Crystal & Symmetry & Case & Theory & Remark & Result \\
\hline
low-density non-crystalline InGaZnO4 (mass density 5.24 g/cm³) & - & Ga atom (bonded to 5 O; 3.01 Å from the defect) at interstitial H (charge -1; as a hydroxyl; nearest metals In at 2.6 Å, Zn at 2.6 Å, Ga at 3.0 Å, Ga at 3.0 Å and Ga at 3.1 Å) & DFT-r2SCAN & not checked against measurements; a learned potential made the glass; metals trap two of the electrons, and in HSE06 such forms are almost never as stable as charge +1; without the cell's charged background, about 0.2 eV higher per unit of positive charge; with the core hole its sign may differ & initial-state Ga 1s binding-energy shift (relative to its element's mean in the defect-free film) -0.49 eV; initial-state Ga 1s binding-energy shift (relative to the same atom without the defect) 0.07 eV \\
aqueous [Ir(OH)6]²⁻ & - & octahedral, doublet & B3LYP-D4/C-PCM with no outer waters & - & highest harmonic wavenumber 3785 cm-1 \\
AlEt3 adsorbed on bare anatase TiO2(101) & - & coverage 0.86 per nm², intact & r²SCAN+rVV10 & at best metastable, as a reacted form is lower in r2SCAN+rVV10 & shortest bond from adsorbate C to surface Ti 2.46 Å; shortest bond from adsorbate H to surface Ti 2.20 Å; shortest bond from adsorbate Al to surface O 1.82 Å; largest change in Al-C bond length on adsorption 0.142 Å \\
wz-GaN:Zn,Ti with 8.33% Zn and 8.33% Ti as percentages of all cation sites & - & stress-free, one quasi-random Ga40Zn4Ti4N48 cell, lowest unconstrained path found for polarization reversal in 48 formula units & DFT-r2SCAN & not checked against measurements & switching barrier 98.9 meV per formula unit \\
reaction CH2C* → CH2* + C* on Ni/Si-terminated NiSi(010) (axes b < a < c) & - & - & optB88-vdW//rev-vdW-DF2 & not checked against measurements & reaction energy (each species adsorbed separately) 0.28 eV \\
β-Si3N4(0001) with 6.0 NH2 and 6.0 NH per nm² & - & band of the Si-N stretch of NH2 bonded to Mo and Si (mixed with the motion of the slab's own bonds; one mode per cell) at the reacting site after the step Mo(CO)6 → Mo(CO)5* + CO, 1.5 nm² cell & r²SCAN+rVV10 & not checked against measurements; the product may have lower forms & infrared intensity (per cell, field normal to the surface) 74 km/mol \\
alpha-gallium mononitride & - & O_N, with the pure elements as reservoirs & DFT-HSE06 & not checked against measurements & formation energy with Fermi level in mid gap -2.46 eV; most stable charge with Fermi level in mid gap 1 e; formation energy with Fermi level at valence band top (charge +1) -4.07 eV \\
GeAsSe & Pnna & Cu_i & r²SCAN+rVV10 & - & distance from the Cu atom to its nearest neighbour, Se (charge +1) 2.34 Å; distance from the Cu atom to its nearest neighbour, Se (charge -1) 2.36 Å \\
self-trapped holes (a peroxide at charge +2) in amorphous In-Ga-Zn oxide (In:Ga:Zn = 10:1:1) & - & charge +2, as a peroxide ion, with O bonded to Zn at 1.93 Å, In at 2.23 Å, and O bonded to In at 2.19 Å, In at 2.31 Å & DFT-r2SCAN & a learned potential made the glass; the holes would rather be in the valence band & O-O bond length 1.488 Å; highest harmonic wavenumber of the defect's atoms, with the host held 847 cm-1; mean Bader charge of that O -0.70 e \\
an isolated pair of neutral As and Xe atoms & - & lowest electronic state found, relative to the separate atoms & scalar-relativistic LDA & not checked against measurements & interaction energy (3.5 Å apart) -0.070 eV; interaction energy (3.75 Å apart) -0.075 eV \\
dried amorphous SiO2 with 1.4 × 10¹⁴ free OH/cm² and strained, exposed surface Si & - & reaction AsH3 → AsH2* + H* (with the H going to the surface's O, opening one of the surface's Si-O bonds), 1.45 nm² cell & r²SCAN+rVV10 & one patch of a glass that a learned potential made; the slab has a lower form & Bader charge of the reacting O atom at the transition state -1.52 e; Bader charge of the reacting Si atom at the transition state 3.16 e; Bader charge of the reacting As atom at the transition state 0.25 e; Bader charge of the reacting H atom at the transition state 0.19 e \\
bare Pt(111) surface & - & MoO2Cl2 adsorbed on a full inhibitor layer of acetylacetone (enol) (bound by Hacac → C5H7O2* + ½ H2; 2.4 per nm²), less one molecule per cell,, 1.67 nm² cell, gas at 10 Pa & transition-state theory on rev-vdW-DF2//r²SCAN+rVV10 & not checked against measurements; with estimated vibrations & log10 of the equilibrium fractional coverage by the intact molecule, ignoring reactions (400 °C) -2.6 \\
the reaction CCCCC* → CCCC* + C* on Si-terminated tetragonal MoSi2(112) & - & - & optB88-vdW//rev-vdW-DF2 & not checked against measurements; the surface itself rearranges & reaction energy (each species adsorbed separately) 0.86 eV \\
a-In–Ga–Zn–O with cation ratio In:Ga:Zn = 5:1:6 & - & O atom (bonded to 3 In and 1 Zn at 1.99 to 2.26 Å), defect-free, quenched sample 2 & DFT-r2SCAN & such values missed their lab check; a learned potential made the glass & quadrupole coupling C_Q of ¹⁷O 3.26 MHz; field-gradient asymmetry η 0.85 \\
individual P adatom on monolayer graphene & - & - & DFT-PBEsol & the same calculation in r2SCAN+rVV10 missed its lab check on barriers; functionals disagree on its spin & hopping diffusion barrier in the easiest direction 0.339 eV \\
SiHCl3 adsorbed on the fluorinated α-Al2O3(0001) surface with a bridging F density of 15.3 nm⁻² & - & coverage 0.73 per nm², intact & rev-vdW-DF2//r²SCAN+rVV10 & not checked against measurements & adsorption energy (negative if bound) -0.28 eV \\